tetragonal (P42/nmc) Hf₀.₅Zr₀.₅O₂:Ga with Ga at a cation-site fraction of 6.25% and compensating V_O at an O-site fraction of 1.56%, epitaxially strained to the (001) plane of the polar phase at -3% biaxial strain, in its own lowest-energy orientation, single Hf₁₅Zr₁₅Ga₂O₆₃ SQS
functional: DFT-LDA
remark: not checked against measurements
direction-averaged optical permittivity: 5.32

loss of one H atom from adsorbed SiHCl₂ to the Ni/Si-terminated NiSi(111) surface, leaving SiCl₂* and H*
functional: rev-vdW-DF2
remark: not checked against measurements
reaction energy with each species adsorbed separately: -0.55 eV